DFT results

Crystal & System & Method & Remark & Result \\
\hline
Sc(N(CH3)2)3 adsorbed on Al/Sc-terminated Al3Sc(111) precovered with 3.4 CH3CH(CH2)CH3 per nm² & simulation cell of 2.03 nm² in the surface plane & optB88-vdW//rev-vdW-DF2 & the same calculation in rev-vdW-DF2 missed its lab check on clean surfaces & adsorption energy (negative if bound) -1.08 eV \\
SiH3N(CH3)2 adsorbate on the Si-terminated (011) surface of IrSi (axis setting b < a < c) precovered with 5.1 F atoms per nm² & simulation cell of 1.57 nm² in the surface plane & r2SCAN+rVV10//rev-vdW-DF2 & the same calculation in rev-vdW-DF2 missed its lab check on clean surfaces; it may split as it lands & adsorption energy (negative if bound) -1.29 eV \\
CH3 adsorbed on Si-terminated tetragonal WSi2(112) precovered with 14.5 Si per nm² & 1.24 nm² cell & rev-vdW-DF2 & this method missed its lab check on clean surfaces; the surface itself rearranges; an adsorbed state may be short-lived; the search may have missed a lower arrangement of the layer & adsorption energy (negative if bound) -3.13 eV; change in adsorption energy from the clean surface (positive if weaker) -0.23 eV \\
(CH3)2NNH2 adsorbed on Rh(111) precovered with 9.9 CO per nm² & 1.01 nm² cell & r2SCAN+rVV10//rev-vdW-DF2 & the same calculation in rev-vdW-DF2 missed its lab check on clean surfaces; the slab's lower magnetic state isn't used & adsorption energy (negative if bound) -2.14 eV; change in adsorption energy from the clean surface (positive if weaker) -0.15 eV \\
AlH3(N(CH3)3) adsorbed on Al-terminated θ-CuAl2(001) precovered with 2.2 hfac per nm² & 1.83 nm² cell, hfac: hexafluoroacetylacetonate & RPBE//rev-vdW-DF2 & the same calculation in rev-vdW-DF2 missed its lab check on clean surfaces; the surface itself rearranges; the layer rearranges into a lower form than its reference; the layer has a lower arrangement that the search missed; the search may have missed a lower arrangement of the layer & adsorption energy (negative if bound) -0.37 eV \\
ZrCl4 on Ge(110) whose top Ge atoms each carry one H & not dissociated, surface concentration 0.74E14 cm-2 & ωB97M-V//r2SCAN+rVV10 & not checked against measurements & adsorption energy (negative if bound) -0.47 eV \\
NO adsorbed on bare MgO(100) & coverage 0.71 per nm², intact & rev-vdW-DF2//r2SCAN+rVV10 & not checked against measurements & adsorption energy (negative if bound) -0.32 eV \\
acetic acid adsorbed on hydroxylated tetragonal SrTiO3(001), SrO-ended, with 3.3 OH that bridge two Sr and 3.3 lattice OH per nm² & not dissociated, surface concentration 0.83E14 cm-2 & HSE06-D3//r2SCAN+rVV10 & not checked against measurements; the real surface's reconstruction is left out; the surface is metastable, as it has a lower form; at best metastable, as a reacted form is lower in r2SCAN+rVV10; a bond of the surface opens & adsorption energy (negative if bound) -1.34 eV \\
NH2 adsorbed on β-Si3N4(0001) with 6.0 Si-H and 6.0 NH per nm² & coverage 0.67 per nm², intact & rev-vdW-DF2//r2SCAN+rVV10 & not checked against measurements; at best metastable, as a reacted form is lower in r2SCAN+rVV10 & adsorption energy (negative if bound) -0.34 eV \\
Si2H6* on acac-precovered Si-terminated CoSi2(111) (3.4 acac per nm²) & 1.49 nm² cell, acac: acetylacetonate & RPBE//rev-vdW-DF2 & the same calculation in rev-vdW-DF2 missed its lab check on clean surfaces; the layer has a lower arrangement that the search missed & adsorption energy (negative if bound) 0.16 eV \\
Si0.5Ge0.5(100) with OH on each dimer's Si and H on its Ge, on alternate sides of the row, with adsorbed Si2H6 & not dissociated, surface concentration 0.82E14 cm-2 & RPBE-D3//r2SCAN+rVV10 & not checked against measurements; one random arrangement of the alloy; at best metastable, as a reacted form is lower in r2SCAN+rVV10 & adsorption energy (negative if bound) -0.37 eV \\
cyclo[C(CO)CHCHCHCH]* on Pt(111) & - & r2SCAN+rVV10//rev-vdW-DF2 & the same calculation in rev-vdW-DF2 missed its lab check & adsorption energy (negative if bound) -3.76 eV; formation energy (against H2O(g), CH4(g) and H2(g)) 6.58 eV \\
SiH4(ads) on Ir(211) with an initial acetylacetonate coverage of 1.6 per nm² & 1.82 nm² cell, acac: acetylacetonate & optB88-vdW//rev-vdW-DF2 & the same calculation in rev-vdW-DF2 missed its lab check on clean surfaces; the layer rearranges into a lower form than its reference; it may split as it lands; the search may have missed a lower arrangement of the layer & adsorption energy (negative if bound) -0.32 eV \\
CO adsorbed on bare Re(0001) & coverage 0.95 per nm², intact & RPBE & the same calculation in r2SCAN+rVV10 missed its lab check & adsorption energy (negative if bound) -1.54 eV \\
Ru(acac)2(CO)2 adsorbed on Ru(0001) precovered with 7.5 O per nm² & 1.59 nm² cell, acac: acetylacetonate & RPBE//rev-vdW-DF2 & the same calculation in rev-vdW-DF2 missed its lab check on clean surfaces & adsorption energy (negative if bound) 1.73 eV; change in adsorption energy from the clean surface (positive if weaker) 1.20 eV \\
AlH2(N(CH3)2) adsorbed on Al-terminated D023-ZrAl3(110) & - & RPBE//rev-vdW-DF2 & the same calculation in rev-vdW-DF2 missed its lab check & adsorption energy (negative if bound) -1.65 eV; formation energy (against Al(s), CH4(g), NH3(g) and H2(g)) 1.12 eV \\